First-principles data

ωB97M-V/SMD//B3LYP-D4 predicts that the etch reaction in which H3PO4 in water breaks the Zn-O bond of Zn(OH)(H2O)2-OIn(OH)2(H2O) (a cluster mimicking IGZO, ITO or another oxide of In, Ga, Zn or Sn) (alternative path (not the lowest found) with the incoming ligand adding to the metal first, 3 extra explicit waters, 1 M etchant) (remark: this method missed its lab check; the metal has fewer neighbors than in many solids, so may react far more easily than its film; the metal may hold too few waters; ωB97M-V's barriers on metals are below measured ones; forms with a further bridge, which can be much lower, were left out) has a ΔG‡(25 °C, largest rise from reactants or any earlier minimum) of 34.0 kJ/mol. DLPNO-CCSD(T)/CBS//B3LYP-D4 plus ωB97M-V/SMD solvation gives the cleavage of the Si–N bond of the silicon nitride cluster model Si(NH2)2F-NHSiH3 by H3PO4 in aqueous solution (3 additional explicit water molecules, 1 M etchant, associative mechanism) (remark: this method missed its lab check; probably overstates the barrier, as another protonated group would leave first; ωB97M-V's Si-N barriers are far below those from measured etch rates) a ΔG‡(25 °C, largest rise from reactants or any earlier minimum) of 29.1 kJ/mol and a lg(k/s⁻¹) per bond from Eyring theory at 25 °C and c(etchant) = 1 mol/L of 7.7. ωB97M-V/SMD//B3LYP-D4 gives Si(OSiH3)(OH)2–CH3 + OH⁻(aq) (Si–C cleavage, low-k SiCOH cluster model) (3 additional explicit water molecules, 1 M etchant, associative mechanism) (remark: this method missed its lab check; B3LYP-D4 and ωB97M-V disagree, so the saddle may be misplaced) a ΔG‡(25 °C, largest rise from reactants or any earlier minimum) of 125.5 kJ/mol, a lg(k/s⁻¹) per bond from Eyring theory at 25 °C and c(etchant) = 1 mol/L of -9.2 and a log10 k_Eyring (second order, per bond, k in L mol⁻¹ s⁻¹, dilute limit, 25 °C) of -8.1. PBE0-D3(BJ)/SMD//B3LYP-D4 gives the NH3-promoted aqueous-phase hydrolysis of the Al-O linkage in the Al(OH)2(H2O)-OAl(OH)2(H2O) cluster representing Al2O3 (hydrolysis reaction, 3 additional explicit waters, etchant concentration 1 mol/L) (remark: this method missed its lab check; the metal has fewer neighbors than in many solids, so may react far more easily than its film; the metal may hold too few waters; ωB97M-V's barriers on metals are below measured ones; forms with a further bridge, which can be much lower, were left out) a ΔG‡(25 °C, largest rise from reactants or any earlier minimum) of 42.6 kJ/mol and a lg(k/s⁻¹) per bond from Eyring theory at 25 °C and c(etchant) = 1 mol/L of 5.3. r2SCAN-D4/SMD//B3LYP-D4 gives Ga–N bond cleavage in GaCl2(H2O)-NH2 (a cluster model of GaN) by OH⁻ in aqueous solution (hydrolysis reaction, 3 additional explicit waters, etchant concentration 1 mol/L) (remark: this method missed its lab check; the metal has fewer neighbors than in many solids, so may react far more easily than its film; the metal may hold too few waters; ωB97M-V's barriers on metals are below measured ones) a ΔG‡(25 °C, largest rise from reactants or any earlier minimum) of 26.7 kJ/mol and a lg(k/s⁻¹) per bond from Eyring theory at 25 °C and c(etchant) = 1 mol/L of 8.1. r2SCAN-D4/SMD//B3LYP-D4 gives Si-O bond breaking (Sn silicate cluster: Si(OH)3-OSn(OH)3, etching species: HF2⁻, solvent: water) (3 additional explicit water molecules, 1 M etchant, associative pathway, not the lowest path found) (remark: this method missed its lab check; the metal has fewer neighbors than in many solids, so may react far more easily than its film; the metal may hold too few waters; forms with a further bridge, which can be much lower, were left out) a ΔG‡(25 °C, largest rise from reactants or any earlier minimum) of 47.6 kJ/mol. ωB97M-V/SMD//B3LYP-D4 gives Si–N bond cleavage in Si(NH2)2(OH)-NHSiH3 (silicon nitride cluster model) via acid hydrolysis with aqueous H3O⁺ (no further explicit waters, etchant at 1 mol/L, an alternative to the lowest path found, associative path) (remark: this method missed its lab check; with so few waters the separated reactants lie too high, so the etchant seems too reactive; ωB97M-V's Si-N barriers are far below those from measured etch rates) a ΔG‡(25 °C, largest rise from reactants or any earlier minimum) of 130.6 kJ/mol. DLPNO-CCSD(T)/CBS//B3LYP-D4 plus ωB97M-V/SMD solvation predicts that aqueous acid attack by H3O⁺ on cluster-modeled Al2O3 (Al(OH)2(H2O)-OAl(OH)2(H2O)) with hydrolytic Al-O bond rupture (hydrolysis reaction, 3 additional explicit waters, etchant concentration 1 mol/L) (remark: this method missed its lab check; the metal has fewer neighbors than in many solids, so may react far more easily than its film; the metal may hold too few waters; ωB97M-V's barriers on metals are below measured ones; forms with a further bridge, which can be much lower, were left out) has a ΔG‡(25 °C, largest rise from reactants or any earlier minimum) of 58.4 kJ/mol and a lg(k/s⁻¹) per bond from Eyring theory at 25 °C and c(etchant) = 1 mol/L of 2.6. r2SCAN-D4/SMD//B3LYP-D4 predicts that the aqueous cleavage of the P-O bond of PO(OH)2-OSi(OH)3 (a cluster model of phosphosilicate glass) by HF2⁻ (3 further explicit waters, etchant at 1 mol/L, associative path) (remark: this method missed its lab check) has a ΔG‡(25 °C, largest rise from reactants or any earlier minimum) of 110.0 kJ/mol and a lg(k/s⁻¹) per bond from Eyring theory at 25 °C and c(etchant) = 1 mol/L of -6.5. DLPNO-CCSD(T)/CBS//B3LYP-D4 plus ωB97M-V/SMD solvation gives F⁻-induced Si–O bond scission in the SiO2 model cluster Si(OH)F2-OSiH3 in water (1 further explicit water, etchant at 1 mol/L, associative path) (remark: this method missed its lab check; with so few waters the separated reactants lie too high, so the etchant seems too reactive) a ΔG‡(25 °C, largest rise from reactants or any earlier minimum) of 78.9 kJ/mol and a lg(k/s⁻¹) per bond from Eyring theory at 25 °C and c(etchant) = 1 mol/L of -1.0. PBE0-D3(BJ)/SMD//B3LYP-D4 gives the aqueous cleavage of the Si-Si bond of SiF3-Si(SiH3)3 (a cluster model of silicon) by OH⁻ (3 further explicit waters, etchant at 1 mol/L, associative path) (remark: this method missed its lab check) a ΔG‡(25 °C, largest rise from reactants or any earlier minimum) of 46.6 kJ/mol and a lg(k/s⁻¹) per bond from Eyring theory at 25 °C and c(etchant) = 1 mol/L of 4.6. ωB97M-V/C-PCM//B3LYP-D4 predicts that the aqueous cleavage of the Si-N bond of Si(NH2)2(OH)-N(SiH3)2 (a cluster model of silicon nitride) by HF2⁻ (3 further explicit waters, etchant at 1 mol/L, associative path) (remark: this method missed its lab check; probably overstates the barrier, as another protonated group would leave first; ωB97M-V's Si-N barriers are far below those from measured etch rates) has a ΔG‡(25 °C, largest rise from reactants or any earlier minimum) of 64.2 kJ/mol and a lg(k/s⁻¹) per bond from Eyring theory at 25 °C and c(etchant) = 1 mol/L of 1.6. PBE0-D3(BJ)/SMD//B3LYP-D4 gives Si–Ge bond oxidation in SiH(OH)2-GeH3 (SiGe model cluster) by aqueous HO2⁻ (extra explicit H2O: 3, etchant: 1 mol/L, reaction type: multistep oxidation) (remark: this method missed its lab check; ωB97M-V's barriers for Ge and SiGe are far above those from measured etch rates) a ΔG‡(25 °C, largest rise from reactants or any earlier minimum) of 38.4 kJ/mol and a lg(k/s⁻¹) per bond from Eyring theory at 25 °C and c(etchant) = 1 mol/L of 6.1. ωB97M-V/C-PCM//B3LYP-D4 gives the wet-chemical oxidation of the Si-Ge bond in SiGe (SiH2(GeH3)-GeH3 cluster) by F⁻-containing aqueous H2O2 (3 extra explicit H2O, preassociated etchant at 1 mol/L, multistep oxidation) (remark: this method missed its lab check; ωB97M-V's barriers for Ge and SiGe are far above those from measured etch rates) a ΔG‡(25 °C, largest rise from reactants or any earlier minimum) of 96.7 kJ/mol and a log10(k_Eyring/s⁻¹) per bond at 25 °C with 1 mol/L pre-associated etchant of -4.2. r2SCAN-D4/SMD//B3LYP-D4 predicts that neutral Si–O bond hydrolysis in Si(OH)3–OSiH3 (SiO2 cluster model) in water (no further explicit waters, etchant at 1 mol/L, associative path) (remark: this method missed its lab check) has a ΔG‡(25 °C, largest rise from reactants or any earlier minimum) of 133.9 kJ/mol and a log10 k (Eyring, per bond, k in s⁻¹, 25 °C, pure water) of -10.7. DLPNO-CCSD(T)/CBS//B3LYP-D4 plus ωB97M-V/SMD solvation predicts that the aqueous oxidation of the Si-Si bond of SiH3-SiH3 (a cluster model of silicon) by HO2⁻ (extra explicit H2O: 3, etchant: 1 mol/L, reaction type: multistep oxidation) (remark: this method missed its lab check) has a ΔG‡(25 °C, largest rise from reactants or any earlier minimum) of 43.7 kJ/mol and a lg(k/s⁻¹) per bond from Eyring theory at 25 °C and c(etchant) = 1 mol/L of 5.1. LC-ωPBE-D3(BJ)/SMD//B3LYP-D4 gives the aqueous cleavage of the As-O bond of As(OH)2-OAs(OH)2 (a cluster model of the native oxide of a III-V compound of As) by HF (3 further explicit waters, etchant at 1 mol/L, a second alternative to the lowest path found, associative path) (remark: this method missed its lab check) a ΔG‡(25 °C, largest rise from reactants or any earlier minimum) of 83.2 kJ/mol. r2SCAN-D4/SMD//B3LYP-D4 gives Si–N bond cleavage in Si(OH)3-NHBH2 (a cluster model of SiBN) by HF2⁻ in aqueous solution (3 additional explicit water molecules, 1 M etchant, associative mechanism) (remark: this method missed its lab check; ωB97M-V's Si-N barriers are far below those from measured etch rates) a ΔG‡(25 °C, largest rise from reactants or any earlier minimum) of 65.6 kJ/mol and a lg(k/s⁻¹) per bond from Eyring theory at 25 °C and c(etchant) = 1 mol/L of 1.3. PBE0-D3(BJ)/SMD//B3LYP-D4 predicts that aqueous HO2⁻ oxidation of the Ge–Si bond in SiGe below its native oxide (modeled by the cluster Ge(OSiH3)3-SiH3) (extra explicit H2O: 3, etchant: 1 mol/L, reaction type: multistep oxidation) (remark: this method missed its lab check; another path, with a much lower barrier, may be taken instead; ωB97M-V's barriers for Ge and SiGe are far above those from measured etch rates) has a ΔG‡(25 °C, largest rise from reactants or any earlier minimum) of 39.1 kJ/mol and a lg(k/s⁻¹) per bond from Eyring theory at 25 °C and c(etchant) = 1 mol/L of 5.9. ωB97M-V/C-PCM//B3LYP-D4 gives the aqueous cleavage of the Si-N bond of Si(NH2)F2-NH2 (a cluster model of silicon nitride) by water (helped by H3PO4) (3 further explicit waters, etchant at 1 mol/L, associative path) (remark: this method missed its lab check; ωB97M-V's Si-N barriers are far below those from measured etch rates) a ΔG‡(25 °C, largest rise from reactants or any earlier minimum) of 65.7 kJ/mol and a lg(k/s⁻¹) per bond from Eyring theory at 25 °C and c(etchant) = 1 mol/L of 1.3. ωB97M-V/SMD//B3LYP-D4 predicts that Mo–O bond cleavage in MoO2(OH)-OMoO2OH (a cluster model of MoO3) by OH⁻ in aqueous solution (hydrolysis reaction, 3 additional explicit waters, etchant concentration 1 mol/L) (remark: this method missed its lab check; the metal has fewer neighbors than in many solids, so may react far more easily than its film; the metal may hold too few waters; ωB97M-V's barriers on metals are below measured ones; forms with a further bridge, which can be much lower, were left out) has a ΔG‡(25 °C, largest rise from reactants or any earlier minimum) of 24.7 kJ/mol and a lg(k/s⁻¹) per bond from Eyring theory at 25 °C and c(etchant) = 1 mol/L of 8.5. ωB97M-V/SMD//B3LYP-D4 gives the aqueous cleavage of the Si-O bond of Si(OSi(OH)3)2F-OSi(OH)3 (a cluster model of SiO2) by F⁻ (3 additional explicit water molecules, 1 M etchant, associative mechanism) (remark: this method missed its lab check) a ΔG‡(25 °C, largest rise from reactants or any earlier minimum) of 68.1 kJ/mol, a lg(k/s⁻¹) per bond from Eyring theory at 25 °C and c(etchant) = 1 mol/L of 0.9 and a log10 k_Eyring (second order, per bond, k in L mol⁻¹ s⁻¹, dilute limit, 25 °C) of 3.4. ωB97M-V/SMD//B3LYP-D4 predicts that the aqueous oxidation of the Ge-Ge bond of GeH2F-GeH3 (a cluster model of germanium) by H2O2 (3 further explicit waters, etchant at 1 mol/L, multistep oxidation) (remark: this method missed its lab check; ωB97M-V's barriers for Ge and SiGe are far above those from measured etch rates) has a ΔG‡(25 °C, largest rise from reactants or any earlier minimum) of 130.6 kJ/mol, a lg(k/s⁻¹) per bond from Eyring theory at 25 °C and c(etchant) = 1 mol/L of -10.1 and a log10 k_Eyring (second order, per bond, k in L mol⁻¹ s⁻¹, dilute limit, 25 °C) of -10.1. PBE0-D3(BJ)/SMD//B3LYP-D4 predicts that the aqueous oxidation of the Si-Si bond of SiH2(OH)-Si(SiH3)(GeH3)2 (a cluster model of SiGe) by H2O2 (3 further explicit waters, etchant at 1 mol/L, multistep oxidation) (remark: this method missed its lab check) has a ΔG‡(25 °C, largest rise from reactants or any earlier minimum) of 75.9 kJ/mol and a lg(k/s⁻¹) per bond from Eyring theory at 25 °C and c(etchant) = 1 mol/L of -0.5. r2SCAN-D4/SMD//B3LYP-D4 predicts that the aqueous cleavage of the Si-N bond of Si(NH2)3-NHSiF3 (a cluster model of silicon nitride) by H3PO4 (3 further explicit waters, etchant at 1 mol/L, an alternative to the lowest path found, associative path) (remark: this method missed its lab check; ωB97M-V's Si-N barriers are far below those from measured etch rates) has a ΔG‡(25 °C, largest rise from reactants or any earlier minimum) of 114.5 kJ/mol. LC-ωPBE-D3(BJ)/SMD//B3LYP-D4 gives the aqueous cleavage of the Si-Si bond of SiH(SiH3)(OH)-SiH3 (a cluster model of silicon) by OH⁻ (3 further explicit waters, etchant at 1 mol/L, associative path) (remark: this method missed its lab check) a ΔG‡(25 °C, largest rise from reactants or any earlier minimum) of 52.2 kJ/mol and a lg(k/s⁻¹) per bond from Eyring theory at 25 °C and c(etchant) = 1 mol/L of 3.6. ωB97M-V/C-PCM//B3LYP-D4 predicts that the aqueous cleavage of the Si-O bond of SiH(OSiH3)2-OSiH3 (a cluster model of hydrogen silsesquioxane) by water (3 further explicit waters, in pure water, associative path) (remark: this method missed its lab check) has a ΔG‡(25 °C, largest rise from reactants or any earlier minimum) of 93.9 kJ/mol and a log10 k (Eyring, per bond, k in s⁻¹, 25 °C, pure water) of -3.7. ωB97M-V/C-PCM//B3LYP-D4 gives Si–O bond cleavage in Si(OH)3-OSiH3 (a cluster model of SiO2) by OH⁻ in aqueous solution (1 further explicit water, etchant at 1 mol/L, associative path) (remark: this method missed its lab check; with so few waters the separated reactants lie too high, so the etchant seems too reactive) a ΔG‡(25 °C, largest rise from reactants or any earlier minimum) of 41.7 kJ/mol and a lg(k/s⁻¹) per bond from Eyring theory at 25 °C and c(etchant) = 1 mol/L of 5.5. ωB97M-V/SMD//B3LYP-D4 gives H2PO4⁻-assisted hydrolysis of the Si–O bond in Si(OSiH3)2(OH)-OSiH3 (SiO2 cluster model) in aqueous solution (3 additional explicit water molecules, 1 M etchant, associative pathway, not the lowest path found) (remark: this method missed its lab check) a ΔG‡(25 °C, largest rise from reactants or any earlier minimum) of 58.8 kJ/mol. PBE0-D3(BJ)/SMD//B3LYP-D4 gives Ge(OH)3-H oxidation at the Ge-H bond (oxidant: AcOOH, solvent: water) (3 additional explicit water molecules, 1 M etchant, single-step oxidation, alternative to the lowest pathway found) (remark: this method missed its lab check; ωB97M-V's barriers for Ge and SiGe are far above those from measured etch rates) a ΔG‡(25 °C, largest rise from reactants or any earlier minimum) of 108.3 kJ/mol. r2SCAN-D4/SMD//B3LYP-D4 predicts that hydrolysis of the Si–N bond in the silicon nitride cluster model Si(NHSiH3)3-NH2 by water in aqueous solution (associative route in pure H₂O, 3 explicit waters in addition to the reactants) (remark: this method missed its lab check; ωB97M-V's Si-N barriers are far below those from measured etch rates) has a ΔG‡(25 °C, largest rise from reactants or any earlier minimum) of 76.0 kJ/mol and a log10 k (Eyring, per bond, k in s⁻¹, 25 °C, pure water) of -0.5. PBE0-D3(BJ)/SMD//B3LYP-D4 predicts that ethylenediamine-assisted hydrolysis of the Si–O bond in Si(OH)F2-OSiH3 (SiO2 cluster model) in aqueous solution (3 additional explicit water molecules, 1 M etchant, associative mechanism) (remark: this method missed its lab check) has an overall free-energy barrier ΔG‡ (25 °C, largest climb from the reactants or any earlier minimum, even an off-pathway one) of 41.5 kJ/mol and a lg(k/s⁻¹) per bond from Eyring theory at 25 °C and c(etchant) = 1 mol/L of 5.5.